[RPBE on rescaled r²SCAN geometries] molybdenum (Im-3m, No. 229), pair of substitutional tungsten (replacing molybdenum) and interstitial oxygen atoms, 108-site cell, 1.94 Å separation, no common host neighbours, O with 4 Mo neighbours (remark: not checked against measurements): binding energy (positive if they attract) = -0.172 eV